DFT results

We ran r²SCAN+rVV10 on N-substituted o-ZrO₂ (Pca2₁, polar) with N on 3.12% of anion sites and compensating vacancies on 1.56% of O sites ((001) film strained 0% biaxially, Zr₃₂O₆₁N₂ model cell, uniform switching in which each polar layer turns spacer and each spacer turns polar) and found that its volume per cation site at the transition state is 34.06 Å³ and its calculated band gap (at the transition state) is 3.48 eV.

When ZrO₂, polar orthorhombic Pca21 structure, O sublattice 1.56% vacant with no charge compensation ((111) film strained +2% biaxially, Zr₃₂O₆₃ model cell, uniform switching in which each polar layer turns spacer and each spacer turns polar) is calculated with r²SCAN+rVV10, the volume per cation site at the transition state is 34.47 Å³ and the calculated band gap (at the transition state) is 1.60 eV.

When antipolar orthorhombic (Pbca) HfO2 with Mg on 6.25% of the cation sites and compensating vacancies on 3.12% of the O sites (clamped to the polar phase's (111) plane at 0% biaxial strain, in its own lowest orientation, one quasi-random Hf30Mg2O62 cell) is calculated with r²SCAN+rVV10, the cell volume per cation is 33.03 Å³ and the mean in-plane stress (tensile positive) is 2.2 GPa.

When polar Pca2₁ Hf₀.₂₅Zr₀.₇₅O₂ containing La on 6.25% of cation sites together with compensating O-site vacancies on 1.56% of O sites (cell and ions relaxed to zero stress, single Zr₂₃Hf₇La₂O₆₃ SQS cell) is calculated with r²SCAN+rVV10, the cell volume per cation is 34.37 Å³ and the avg. polar displacement of anions vs. ideal fluorite lattice sites is 0.279 Å.

We ran r²SCAN+rVV10 on polar orthorhombic (Pca21) HfO2 with Sc on 3.12% of the cation sites and V on 3.12% of the cation sites (stress-free, one quasi-random Hf30ScVO64 cell, uniform polarization reversal through the tetragonal structure) and found that its volume per cation site at the transition state is 33.20 Å³ and its calculated band gap (at the transition state) is 2.51 eV.

We ran r²SCAN+rVV10 on zinc and tin co-doped zinc blende GaN, 8.33 at.% Zn and 8.33 at.% Sn on the cation sublattice (cell and ions relaxed to zero stress, single Ga₄₀Zn₄Sn₄N₄₈ SQS cell) and found that its cell volume per cation is 23.29 Å³.

We ran r²SCAN+rVV10 on polar Pca2₁ HfO₂ containing Lu on 6.25% of cation sites together with compensating O-site vacancies on 1.56% of O sites ((001) film, 0% biaxial strain, one Hf₃₀Lu₂O₆₃ SQS, lowest-barrier unconstrained switching path found, 32 f.u.) and found that its volume per cation site at the transition state is 33.47 Å³ and its calculated band gap (at the transition state) is 4.12 eV.

When rs-GaN with 16.7 cation% Mg and 16.7 cation% Ge (cell and ions relaxed to zero stress, single Ga₃₂Mg₈Ge₈N₄₈ SQS cell) is calculated with r²SCAN+rVV10, the cell volume per cation is 18.76 Å³.

When polar orthorhombic (Pca21) HfO2 with Ti on 12.5% of the cation sites ((001) film at -2% biaxial strain, one quasi-random Hf28Ti4O64 cell, uniform polarization reversal with the polar and spacer layers swapping roles) is calculated with r²SCAN+rVV10, the volume per cation site at the transition state is 31.67 Å³ and the calculated band gap (at the transition state) is 3.41 eV.

When w-ZnO with 8.33% Ga and 4.17% compensating vacancies on the cation sublattice (no applied stress, one quasirandom Zn₄₂Ga₄O₄₈ supercell, single-domain homogeneous reversal by way of the h-BN-type structure) is calculated with r²SCAN+rVV10, the volume per cation site at the transition state is 22.23 Å³, the transition-state c/a ratio is 1.298 and the calculated band gap (at the transition state) is 1.37 eV.

We ran r²SCAN+rVV10 on rs-GaN with 12.5 cation% Li and 12.5 cation% P (cell and ions relaxed to zero stress, single Ga₃₆Li₆P₆N₄₈ SQS cell) and found that its cell volume per cation is 18.36 Å³.

We ran r²SCAN+rVV10 on Hf₀.₅Zr₀.₅O₂, polar orthorhombic phase (Pca21) (biaxially strained (-3%) (101) film, single Hf₁₆Zr₁₆O₆₄ SQS, coherent polarization reversal through the tetragonal structure) and found that its volume per cation site at the transition state is 32.72 Å³ and its calculated band gap (at the transition state) is 4.85 eV.

We ran r²SCAN+rVV10 on polar Pca2₁ ZrO₂ containing Mg on 6.25% of cation sites together with compensating O-site vacancies on 3.12% of O sites ((001) film, 0% biaxial strain, one Zr₃₀Mg₂O₆₂ SQS, lowest-barrier unconstrained switching path found, 32 f.u.) (remark: the polar phase is strongly distorted) and found that its volume per cation site at the transition state is 33.78 Å³ and its calculated band gap (at the transition state) is 4.37 eV.

We ran r²SCAN+rVV10 on P42/nmc-phase Hf₀.₇₅Zr₀.₂₅O₂ whose cation sites are 6.25% Gd and whose O sites are 1.56% vacant, the vacancies compensating the dopant (cell and ions relaxed to zero stress, single Hf₂₃Zr₇Gd₂O₆₃ SQS cell) and found that its cell volume per cation is 33.36 Å³.

When polar orthorhombic (Pca21) Hf0.5Zr0.5O2 with Ba on 3.12% of the cation sites and compensating vacancies on 1.56% of the O sites ((111) film at -1% biaxial strain, one quasi-random Zr16Hf15BaO63 cell, lowest unconstrained path found for polarization reversal in 32 formula units) is calculated with r²SCAN+rVV10, the volume per cation site at the transition state is 33.73 Å³ and the calculated band gap (at the transition state) is 4.32 eV.

When polar orthorhombic (Pca21) Hf0.5Zr0.5O2 with Al on 3.12% of the cation sites and H on 1.56% of the anion sites (stress-free, one quasi-random Zr16Hf15AlO63H cell, lowest unconstrained path found for polarization reversal in 32 formula units) is calculated with r²SCAN+rVV10, the volume per cation site at the transition state is 33.33 Å³ and the calculated band gap (at the transition state) is 4.73 eV.

When rock salt ZnO with Li on 4.17% of the cation sites and Al on 4.17% of the cation sites (stress-free, one quasi-random Zn44Li2Al2O48 cell) is calculated with r²SCAN+rVV10, the cell volume per cation is 19.03 Å³.

We ran r²SCAN+rVV10 on rs-GaN with 8.33 cation% Ca and 8.33 cation% Sn (cell and ions relaxed to zero stress, single Ga₄₀Ca₄Sn₄N₄₈ SQS cell) and found that its cell volume per cation is 20.07 Å³.

We ran r²SCAN+rVV10 on polar orthorhombic HfO₂ (space group Pca2_1) with 6.25% of the cations replaced by Y and 6.25% by Nb (Hf₂₈Y₂Nb₂O₆₄ SQS supercell, one configuration, matched to the polar phase's (001) plane at 0% biaxial strain, own lowest-energy orientation) and found that its cell volume per cation is 33.32 Å³ and its mean in-plane stress (tensile positive) is 0.0 GPa.

When polar orthorhombic HfO₂ (space group Pca2_1) with 12.5% of the cations replaced by Sc and 6.25% by Mo (fully relaxed at zero stress, one Hf₂₆Sc₄Mo₂O₆₄ special quasirandom structure, uniform switching path that exchanges the polar and spacer layers) is calculated with r²SCAN+rVV10 (remark: another path to the same state is lower), the volume per cation site at the transition state is 35.00 Å³ and the calculated band gap (at the transition state) is 2.46 eV.

When wurtzite GaN with 33.3% Lu on the cation sublattice ((0001) film, +3% biaxial strain, one Ga₃₂Lu₁₆N₄₈ SQS, lowest-barrier unconstrained switching path found, 48 f.u.) is calculated with r²SCAN+rVV10, the volume per cation site at the transition state is 26.52 Å³, the transition-state c/a ratio is 1.480 and the calculated band gap (at the transition state) is 1.75 eV.

When polar orthorhombic Hf₀.₅Zr₀.₅O₂ (space group Pca2_1) with 3.12% of the cations replaced by Y and 3.12% by P (fully relaxed at zero stress, one Hf₁₅Zr₁₅YPO₆₄ special quasirandom structure, uniform switching path that exchanges the polar and spacer layers) is calculated with r²SCAN+rVV10 (remark: the band's highest image may be no saddle; another path to the same state is lower), the volume per cation site at the transition state is 36.34 Å³ and the calculated band gap (at the transition state) is 4.61 eV.

We ran r²SCAN+rVV10 on polar orthorhombic (Pca21) HfO2 with Si on 6.25% of the cation sites and Sn on 6.25% of the cation sites (stress-free, one quasi-random Hf28Si2Sn2O64 cell, lowest unconstrained path found for polarization reversal in 32 formula units) (remark: the polar phase is strongly distorted; the saddle is unconfirmed) and found that its volume per cation site at the transition state is 34.38 Å³ and its calculated band gap (at the transition state) is 4.87 eV.

We ran r²SCAN+rVV10 on w-AlN:(Ti,C) with Ti substituting 8.33% of cations and C substituting 8.33% of anions (stress-free, single Al₄₄Ti₄C₄N₄₄ special quasirandom structure, lowest-barrier path found without constraints for polarization reversal in 48 formula units) and found that its volume per cation site at the transition state is 21.57 Å³, its transition-state c/a ratio is 1.593 and its calculated band gap (at the transition state) is 2.82 eV.